First-principles data

Li_i in amorphous SiO2, charge state q = +1, arithmetic mean over cells; DFT (r2SCAN) (remark: a learned potential made the glass); QTAIM charge of Li at the start of migration 0.92 e; net magnetic moment (spin) before the hop 0 μ_B; nearest-neighbor distance of Li in the initial state of migration 1.94 angstrom; strain energy of the glass in the initial state of migration 0.53 eV
amorphous In-Ga oxide (In:Ga = 3:1), In atom (bonded to 6 O; 2.65 Å from the defect) at interstitial H (charge -1; as a hydroxyl; nearest metals In at 2.6 Å, Ga at 2.8 Å, Ga at 2.8 Å, In at 2.9 Å and Ga at 3.0 Å); HSE06 on r²SCAN geometries (remark: such values missed their lab check, which had only other elements; a learned potential made the glass; it may ionize in a larger cell; metals trap two of the electrons, and in HSE06 such forms are almost never as stable as charge +1; the sign means little, as η is near 1); C_Q(¹¹⁵In) -108 MHz
layered hexagonal (held flat) GaN with Ca on 12.5% of the cation sites and compensating vacancies on 4.17% of the N sites, stress-free, one quasi-random Ga42Ca6N46 cell; HSE06 on r²SCAN+rVV10 geometries (remark: not checked against measurements); energy relative to the wurtzite phase 344.6 meV per formula unit
low-density a-InGaZnO4 (ρ = 5.24 g/cm³), O atom (bonded to 3 In and 1 Zn; 3.63 Å from the defect) at interstitial H (charge +1; as a hydroxyl; nearest metals Zn at 2.6 Å, Zn at 2.6 Å, In at 2.8 Å, In at 2.9 Å and Ga at 3.2 Å); DFT (r2SCAN) (remark: not checked against measurements; a learned potential made the glass; without the cell's charged background, about 0.2 eV higher per unit of positive charge; with the core hole its sign may differ); O 1s binding energy shift in the initial-state approximation, relative to the O mean in the pristine film -0.17 eV; change in the atom's initial-state O 1s binding energy on introducing the defect 0.02 eV
intermediate in the aqueous oxidation of the Si-Si bond of Si(OH)F2-SiH3 (a cluster model of silicon) by HO2⁻, 3 further explicit waters, etchant at 1 mol/L, multistep oxidation; at this point: adduct; B3LYP-D4/C-PCM; internuclear distance of the scissile Si–Si bond to the leaving group 2.365 angstrom
non-crystalline SiO2 with 4.1 surface OH groups per square nanometer, reaction O-H* + HfCp2Cl2 → O-Hf(C5H5)Cl2* + CpH (HfCp2Cl2 = dichlorobis(cyclopentadienyl)hafnium) at a full inhibitor layer of (dimethylamino)trimethylsilane (bound by SiMe3(NMe2) + H* → SiC3H9* + C2H7N; 2.8 per nm²), 1.45 nm² supercell; ωB97M-V//r²SCAN+rVV10 (remark: not checked against measurements; a higher saddle may lie on the way; a spectator ligand has slipped on or left its metal; one patch of a glass that a learned potential made; the slab has a lower form); transition-state energy relative to the separated reactants 3.39 eV; reaction barrier from the adsorbed state 4.15 eV; change in transition-state energy on inhibition, inhibited minus uninhibited, most favourable site on each surface 3.20 eV
gas-phase reaction [ZnH(NH2)]2 → 2 ZnH(NH2); a collision-limit estimate on ωB97M(2)//PBE0-D3(BJ) (remark: not checked against measurements); upper bound on log10(k∞/s⁻¹) at 200 °C 3.5; upper bound on log10(k∞/s⁻¹) at 300 °C 6.1; upper bound on log10(k∞/s⁻¹) at 400 °C 7.8
electron-impact cracking of InF(OH)2 gas to In(OH)2⁺ + F + 2e⁻; CCSD(T)//ωB97X-D3(BJ) (remark: not checked against measurements); E_th (thermochemical, 0 K) 12.36 eV
ZrSi2 (Cmcm), interstitial Zr; DFT (r2SCAN) (remark: this method missed its lab check on diffusion in compounds; a lower path may exist); energy barrier for migration in the a direction, E_m 0.66 eV; total activation enthalpy of diffusion along [100], ΔH_f + ΔH_m, at stoichiometry and 300 °C 6.92 eV; saddle-point energy relative to the unreconstructed defect, along a 0.66 eV; activation energy for migration along [010] 4.32 eV; b-axis diffusion activation energy, E_f + E_m, stoichiometric crystal at 300 °C 10.58 eV; saddle-point energy relative to the unreconstructed defect, along b 4.32 eV
anion-substituted WZ AlN ([P] = 4.17% of anions), fully relaxed Al48P2N46 supercell; r²SCAN+rVV10; (Z*_11 + Z*_22)/2 of Al, mean, with axis 3 along c 2.54 e; mean Born dynamical charge of Al along [0001] or [001] (c axis) 2.72 e; (Z*_11 + Z*_22)/2 of N, mean, with axis 3 along c -2.58 e; mean Born dynamical charge of N along [0001] or [001] (c axis) -2.73 e; (Z*_11 + Z*_22)/2 of P, mean, with axis 3 along c -1.61 e; mean Born dynamical charge of P along [0001] or [001] (c axis) -2.41 e
the reaction TiBr4* + Si* → TiBr3* + SiBr* on Si-terminated C49-TiSi2(021) (axes a < c < b); RPBE//rev-vdW-DF2 (remark: the path may rise further; only an estimate, as no saddle converged); transition-state energy relative to the separately adsorbed reactants 0.27 eV
reaction CH2CO(a) → CH2C(a) + O(a) on IrSi(011), Si termination, b < a < c axis convention; harmonic transition-state theory on r²SCAN+rVV10//rev-vdW-DF2 (remark: the same calculation in rev-vdW-DF2 missed its lab check on barriers); log10 k_fwd (s⁻¹) at 200 °C -3.0; log10 k_fwd (s⁻¹) at 300 °C -0.2; log10 k_fwd (s⁻¹) at 400 °C 1.9; log10(k_rev/s⁻¹) at 300 °C, per site at unit coverages 8.5; log₁₀ of the surface reaction probability per collision from the gas phase at 300 °C 0.0
amorphous In-Ga-Zn-O (In:Ga:Zn = 1:3:6), Zn atom (bonded to 4 O; 3.11 Å from the defect) at an O vacancy holding one H (charge +1; as H on metal; the missing O was bonded to 2 Ga and 1 Zn; nearest metals Ga at 1.8 Å, Zn at 2.3 Å, Ga at 2.3 Å, Zn at 3.1 Å and Ga at 3.1 Å); DFT (r2SCAN) (remark: not checked against measurements; a learned potential made the glass; without the cell's charged background, about 0.2 eV higher per unit of positive charge; with the core hole its sign may differ); Zn 1s binding energy shift in the initial-state approximation, relative to the Zn mean in the pristine film 0.05 eV; change in the atom's initial-state Zn 1s binding energy on introducing the defect 0.01 eV
carbon interstitial at the coincident-site interface joining the tetragonal polymorph of MoSi2(110) to the Ti-terminated TiN(111) face, solute coverage 1 atom per 0.71 nm², 4:9 coincidence cell, 0.1° rotation, TiN strained 0.9% and 0.6%; RPBE (remark: not checked against measurements; an idealized interface, with no sites tried inside the TiN); E_seg at the most stable site, relative to a bulk MoSi2 interstitial site (negative = bound) -3.34 eV
the gas-phase dissociation AuH⁺ → Au + H⁺; ωB97M-V//ωB97X-D3(BJ) (remark: not checked against measurements); dissociation energy at 0 K 6.47 eV
aqueous conversion of [CoCl4(H2O)2]⁻ (octahedral, singlet) to [CoCl4]⁻ (tetrahedral, quintet), water gained or lost referenced to the liquid; PBE0-D3(BJ)/SMD//B3LYP-D4 with no outer waters (remark: not checked against measurements; a closed shell was kept, though an open one is lower; a structure keeps a stray imaginary mode); ΔG° at 25 °C -79.3 kJ mol⁻¹
gaseous B(OMe)3, name: trimethoxyborane; binary-encounter-Bethe (BEB) theory on Hartree-Fock orbitals with an ωB97M-V threshold (remark: not checked against measurements); Maxwellian EII rate coefficient at kT_e = 2 eV 1.7e-16 m³/s; Maxwellian EII rate coefficient at kT_e = 3 eV 1.7e-15 m³/s; Maxwellian EII rate coefficient at kT_e = 5 eV 1.3e-14 m³/s; Maxwellian EII rate coefficient at kT_e = 10 eV 8e-14 m³/s
zinc-blende SiGe (F-43m), P on Ge's site next to P on Si's site, an ordered alloy, in its lowest form at each charge; DD-r²SCAN (remark: not checked against measurements); relaxation volume in charge state 0 -1.4 Å3; rate of change of formation energy with (001) in-plane biaxial tensile strain at charge 0 10 meV/%; minimum ∂E_form/∂ε over orientations, uniaxial tension along [110] with lateral relaxation, charge state 0 -61 meV/%; maximum ∂E_form/∂ε over orientations, uniaxial tension along [110] with lateral relaxation, charge state 0 71 meV/%
Si–O bond cleavage in SiF3-OSiH3 (a cluster model of SiO2) by OH⁻ in aqueous solution, 3 extra explicit H2O, [etchant] = 1 M, associative pathway; ωB97M-V/SMD//B3LYP-D4 (remark: this method missed its lab check); free energy of the pre-reaction complex with respect to the isolated reactants at 25 °C 32.9 kJ mol⁻¹; relative Gibbs energy of intermediate 1 (adduct, 25 °C, separated reactants = 0) -77.8 kJ mol⁻¹; ΔG(separated reactants → transition state 2) for forming the Si–O bond at 25 °C -52.5 kJ mol⁻¹; relative free energy at 25 °C of the adduct formed as the second intermediate, with the sum of the isolated reactants set to zero -52.8 kJ mol⁻¹; relative free energy of TS3 (2 H transfers, 25 °C, isolated reactants = 0) -11.8 kJ mol⁻¹; G(INT3, adduct) − G(separated reactants) at 25 °C -32.4 kJ mol⁻¹
PSG with a 1:8 P:Si atomic ratio (modeled as Si32P4O74), one CO2 molecule, at the bottleneck of one simulation cell, within a ring of 12 Si and 12 O, centered 2.03 Å from the nearest atom of the unperturbed glass, shortest contact C···O 2.42 Å; r²SCAN+rVV10 (remark: the glass is a bond-switching model); distance covered in the barrier-crossing hop 3.9 angstrom; maximum net displacement of a glass atom in the jump over the barrier 0.4 angstrom; diffusion barrier of that individual hop from its less stable site, with coarser settings 0.10 eV; E_TS − E(deeper site) for that single hop at coarser settings 1.02 eV
tetragonal (P42/nmc) HfO2 doped with 6.25 at.% Ti (cation basis), ε_xx = ε_yy = -3% referred to the polar phase's (111) plane, this phase's own lowest-energy orientation, one SQS realization, Hf30Ti2O64; DFT (LDA) (remark: the same calculation in r2SCAN+rVV10 missed its lab check; the tetragonal cell is distorted, and is tetragonal only on average); film energy relative to the polar orthorhombic phase (Pca2_1) film -14.2 meV per formula unit
a-SiBCN (8 at.% H, Si28B24N54C8H10 supercell), reaction Si-C + H2O → Si-OH + H-C of one molecule with one Si-C bond, for cleavage of one typical Si–C bond of length 2.01 Å, Si center bound to 2 N and 2 C, departing C bound to 4 Si, angles at C of 91°, 115° and 117° to the bond; r²SCAN+rVV10 (remark: the glass is a bond-switching model; this glass's gap and easiest reactions may be those of defects; rough, as the saddle's unstable mode wasn't resolved); ΔE_ZPE at the TS (vs. free gas + empty glass) 0.10 eV
splitting of chemisorbed HCO into adsorbed CO and a hydrogen adatom on Si-terminated WSi2(112) with the tetragonal structure; harmonic transition-state theory on rev-vdW-DF2 (remark: this method missed its lab check on barriers); log10 k_fwd (s⁻¹) at 200 °C 3.2; log10 k_fwd (s⁻¹) at 300 °C 5.2; log10 k_fwd (s⁻¹) at 400 °C 6.7; log10(k_rev/s⁻¹) at 300 °C, per site at unit coverages 4.3
gaseous GeH3(NHMe), name: (methylamino)germane; ωB97X-D3(BJ); ∠(H–Ge–N)_max 113 deg
Ta_2/InP(110) (clean surface), lowest-energy motif found, surface reactions not excluded; rev-vdW-DF2 (remark: the same calculation in r2SCAN+rVV10 missed its lab check; an atom lies within the surface; it reacts with the surface, and a lower structure may well be missing); E_b = [n E_adatom/slab − E_cluster/slab − (n − 1) E_slab]/n 0.91 eV; energy per atom above the bulk-metal reference 1.35 eV; average energy per atom needed to remove all atoms of the cluster from the surface to vacuum as free atoms 6.91 eV
a bilayer of WSSe (Se-W-S from the bottom) on MoSe2 sliding from AbA BcB to AbA CaC stacking, sites lettered from the bottom, anions in capitals, strained to a common lattice; optB86b-vdW (remark: not checked against measurements); unit cell length a 3.259 angstrom; change in electrostatic potential difference across the slab (vacuum above minus vacuum below) 88.3 mV; 2D switchable OOP polarization (half the absolute change in dipole moment per area) 0.391 pC/m
clean (0001) facet of Ru, reaction C6H9* + H2 → hexyne + H* at a full inhibitor layer of 3-hexyne (bound by hexyne → C6H9* + ½ H2; 3.2 per nm²), surface cell area 1.57 nm², p = 10 Pa; transition-state theory on rev-vdW-DF2//r²SCAN+rVV10 (remark: r2SCAN+rVV10 missed its lab check on layers' densities and losses); −k_B d ln k_des/d(1/T) of the gaseous product at 250 °C 2.37 eV; log10 of the desorption rate constant of the gaseous product in s⁻¹ at 250 °C -3.1
Bi-doped SiGe (F-43m, 6.25% of Ge sites substituted, 1.5×10²¹ cm⁻³), neutral dopants arranged periodically in an ordered alloy, fixed undoped r2SCAN cell, without spin-orbit interaction; DFT (r2SCAN) (remark: the same calculation in HSE06 missed its lab check); theoretical dopant-induced band-gap change ΔE_g between host-derived band edges -0.100 eV
HfN (No. 225), neutral Hf-site vacancy; optB86b-vdW on r²SCAN geometries (remark: not checked against measurements); formation energy relative to bulk Hf 1.97 eV
perovskite-type SrTiO3 in which hafnium replaces 3 of the titanium atoms in 8 formula units, one quasirandom arrangement, vanishing stress tensor, sp. gr. P1, pseudocubic directions labeled so that a ≤ b ≤ c; DFT (PBEsol) (remark: the same calculation in r2SCAN+rVV10 missed its lab check; the cell is polar, so this may be a frozen ferroelectric's response; omits the quantum motion that keeps real SrTiO3 non-polar); frequency of the a-polarised soft phonon 82 cm⁻¹; frequency of the soft mode polarized along b 81 cm⁻¹; frequency of the c-polarised soft phonon 185 cm⁻¹; relative weight of the soft mode in the phonon part of the permittivity (E ∥ a) 0.13; fractional soft-mode contribution to ε_ion along b 0.11; soft-mode fraction of the ionic dielectric tensor component ε_ion,cc 0.21
the gas-phase dissociation SnMe(OMe)3 → Sn(OMe)3 + CH3; B2GP-PLYP-D3(BJ)//ωB97X-D3(BJ) (remark: not checked against measurements); bond dissociation energy at 0 K 2.81 eV
aqueous cleavage of the Si-O bond of Si(OSi(OH)3)(OH)2-OSi(OH)3 (a cluster model of SiO2) by HF2⁻, 3 extra explicit H2O, [etchant] = 1 M, associative pathway; B3LYP-D4/C-PCM (remark: this method missed its lab check); free energy rise between the two structures that determine the ωB97M-V barrier (25 °C) 56.5 kJ mol⁻¹